VMnIr2 (space group P4/mmm) by r2SCAN (remark: doubtful) -> cell volume per atom 13.7 Å3/atom
RuCrCoGa (space group F-43m) by PBEsol -> net magnetic moment μ 0.51 μB per atom
Ni3Zn (space group I4/mmm) by MS1 (remark: doubtful: the average over energy may be far from the value at the Fermi level itself, and can even change the other way) -> D(E) averaged from about 0.2 eV below to about 0.2 eV above EF 0.594 states/eV per atom
sodium hydroselenide (space group P2_1/m), sheared by +1.5% between the [001] and [010] axes by HSE06 -> electron effective mass m* 0.28 m0